DFT results

[DFT-PBEsol] Ni3Cu3Sn2 (R3m), pressure: 10 GPa: N(E) within ~0.2 eV of E_F = 0.427 states/eV per atom
[DFT-PBEsol] ErGa3 (Pm-3m): N(E) within ~0.2 eV of E_F = 2.318 states/eV per atom, Fermi velocity averaged over the Fermi surface = 1.362 10⁵ m/s, electron spin polarization in an energy window around E_F = -84.71 %, largest local magnetic moment (spin contribution) = 2.514 μB
[PW91] ordered PtNiGe0.5Si1.5 (Pm): N(E) within ~0.2 eV of E_F = 0.338 states/eV per atom
[DFT-PBE] Nb3TaCN2 (I4mm), at 6 GPa: N(E) within ~0.2 eV of E_F = 0.453 states/eV per atom
[DFT (LDA)] CoPtPd2Si4 (Pm), -2% uniaxial deformation along [010]: N(E) within ~0.2 eV of E_F = 0.277 states/eV per atom
[DFT-PBEsol] α-elemental tin: N(E) within ~0.2 eV of E_F = 0.069 states/eV per atom, isotropic shear modulus μ (Hill approximation) = 22.16 GPa, Young's modulus (Voigt–Reuss–Hill average) = 56.53 GPa, elastic stiffness coefficient c11 = 62.45 GPa, elastic stiffness coefficient c12 = 31.69 GPa, elastic stiffness coefficient c44 = 28.31 GPa [experiment: C11 = 69 GPa (cubic, single crystal), C12 = 29 GPa (diamond), C44 = 36.2 GPa (gray tin, 300 K); Sn (I41/amd): shear modulus = 19 GPa (single crystal), Young's modulus = 44.3 GPa (298 K, commercially pure)]
[DFT-PBE] Zr2NbN3 (P-3m1), (11-20) in-plane biaxial strain of +3.6%, no out-of-plane cell relaxation: N(E) within ~0.2 eV of E_F = 0.411 states/eV per atom, elastic strain energy = 53.02 meV/atom, average in-plane normal stress (+ tensile, − compressive) = 18.93 GPa
[PBE+D3(BJ)] ReSTe (P63mc): N(E) within ~0.2 eV of E_F = 0.776 states/eV per atom, isotropic shear modulus μ (Hill approximation) = 34.01 GPa, Young's modulus (Voigt–Reuss–Hill average) = 85.51 GPa, elastic stiffness coefficient c11 = 143.8 GPa, elastic stiffness coefficient c12 = 27.74 GPa, elastic stiffness coefficient c13 = 35.10 GPa
[AM05] LaIr3Ge2 (P6/mmm), +1.5% uniaxial deformation along [1-100]: N(E) within ~0.2 eV of E_F = 0.329 states/eV per atom, elastic strain energy = 3.356 meV/atom, uniaxial stress σ (positive in tension) = 4.042 GPa
[LAK] 6R-calcium disilicide (R-3m): N(E) within ~0.2 eV of E_F = 0.127 states/eV per atom
[optB88-vdW] Ni2PdSn (Fm-3m), on the lattice of Ni2CuSn: N(E) within ~0.2 eV of E_F = 0.586 states/eV per atom, Fermi velocity averaged over the Fermi surface = 5.731 10⁵ m/s, largest local magnetic moment (spin contribution) = 0.000 μB
[DFT-PBE] B2 PtTi (Pm-3m) (remark: doubtful): N(E) within ~0.2 eV of E_F = 1.454 states/eV per atom
[WC] B82 Ni2In: N(E) within ~0.2 eV of E_F = 0.695 states/eV per atom
[AM05] InAu2Sb3 (Imm2): N(E) within ~0.2 eV of E_F = 0.466 states/eV per atom
[DFT-PBE] iron palladium (R-3m): N(E) within ~0.2 eV of E_F = 0.911 states/eV per atom, Fermi velocity averaged over the Fermi surface = 3.727 10⁵ m/s, electron spin polarization in an energy window around E_F = -69.12 %, largest local magnetic moment (spin contribution) = 2.918 μB [experiment: FePd (P4/mmm): ordered moment = 2.9 μB (for Fe, neutron diffraction)]
[PW91] Pt2Au (P-3m1), in the Pt2Pd lattice: N(E) within ~0.2 eV of E_F = 1.155 states/eV per atom, Fermi velocity averaged over the Fermi surface = 4.144 10⁵ m/s
[DFT-PBEsol] Fe3PtNi (P4mm) (remark: doubtful): N(E) within ~0.2 eV of E_F = 0.821 states/eV per atom
[DFT-PBEsol] MoGeSi (I4mm), biaxial ε_∥ = +2.4%, (001) plane (remark: doubtful: the average over energy may be far from the value at the Fermi level itself, and can even change the other way): N(E) within ~0.2 eV of E_F = 0.111 states/eV per atom
[DFT-PBE] W2CoAl5 (P4/mmm), +1.5% strain along [100], no Poisson relaxation: N(E) within ~0.2 eV of E_F = 0.417 states/eV per atom, electron spin polarization in an energy window around E_F = -55.02 %, largest local magnetic moment (spin contribution) = 1.327 μB
[optB88-vdW] CaLa2Zr (P-3m1): N(E) within ~0.2 eV of E_F = 1.239 states/eV per atom, Fermi velocity averaged over the Fermi surface = 2.597 10⁵ m/s
[DFT-PBE] PbGe7 (P3m1): N(E) within ~0.2 eV of E_F = 0.152 states/eV per atom
[DFT-PBE] L12 Pt3Ni (Pm-3m): N(E) within ~0.2 eV of E_F = 1.547 states/eV per atom, Fermi velocity averaged over the Fermi surface = 3.175 10⁵ m/s, largest local magnetic moment (spin contribution) = 0.604 μB
[rev-vdW-DF2] copper aluminum selenide (Amm2): N(E) within ~0.2 eV of E_F = 0.200 states/eV per atom, Fermi velocity averaged over the Fermi surface = 8.460 10⁵ m/s
[AM05] CoPt2Ni (Pmmm), -4.5% biaxial strain in the (001) plane: N(E) within ~0.2 eV of E_F = 1.308 states/eV per atom, Fermi velocity averaged over the Fermi surface = 2.968 10⁵ m/s, electron spin polarization in an energy window around E_F = -31.17 %, largest local magnetic moment (spin contribution) = 1.707 μB